Computed values

- tetragonal CrMo2Si (P42/mmc, #131): r2SCAN meta-GGA magnetic moment 0.0 μB/atom